compound & symmetry & functional & result \\
\hline
elpasolite Cl$_{6}$Cs$_{2}$GdK & - & r²SCAN+rVV10 shifted to the HSE06 gap & energy at which direct absorption first reaches 10 per micrometre 7.64 eV; direct contribution to the absorption coefficient at 589 nm 0.00 per μm; theoretical maximum power conversion efficiency of a 0.5 μm thick solar cell from direct absorption 0.0 % \\
Sc6CoIr5 & Cmmm & r2SCAN meta-GGA & bandgap calculated with spin–orbit coupling (SOC) 0.00 eV \\